ScSi2 [Cmcm], under +4.5% shear between [010] and [100]
functional: HSEsol
DOS within ~0.2 eV of E_F: 0.291 states/eV per atom
strain energy per atom: 9.854 meV per atom
shearing stress: 4.252 GPa

Ti2Ru7 [Fmmm]
functional: PBEsol
DOS within ~0.2 eV of E_F: 1.260 states/eV per atom

In2LaPt [Cmcm], with the lattice vectors of Mg2LaPt
functional: BEEF-vdW
DOS within ~0.2 eV of E_F: 0.682 states/eV per atom

CoRuNiSi6 [P3m1]
functional: OFR2
DOS within ~0.2 eV of E_F: 0.344 states/eV per atom

MnBiO3 [Pm-3m]
functional: r²SCAN+SOC
DOS within ~0.2 eV of E_F: 0.254 states/eV per atom
largest on-site spin moment: 3.575 μ_B
maximum absolute site-resolved orbital moment m_orb: 0.016 μ_B
experiment: MnBiO3 (monoclinic perovskite, C2): ordered moment 3.2 μB (for Mn, 20 K, neutron powder diffraction)

MnCu4Hg5 [P4/mmm], biaxially strained by -1.2% in the (001) plane
functional: PBEsol
DOS within ~0.2 eV of E_F: 0.385 states/eV per atom
near-E_F spin polarization: -23.71 %
largest on-site spin moment: 3.670 μ_B
average in-plane stress (σ_xx + σ_yy)/2 (tensile > 0): -0.750 GPa

VMoCo8 [P4/m]
functional: r2SCAN
remark: doubtful
DOS within ~0.2 eV of E_F: 0.702 states/eV per atom
near-E_F spin polarization: -57.32 %
polycrystalline shear modulus in the Voigt-Reuss-Hill approximation: 103.6 GPa
VRH-averaged elastic modulus E: 264.9 GPa
c11: 297.9 GPa
c12: 124.9 GPa

VSn2S3Te2Se [Cm], with the lattice vectors of TaSn2S3Te2Se
functional: rev-vdW-DF2
remark: doubtful
DOS within ~0.2 eV of E_F: 0.539 states/eV per atom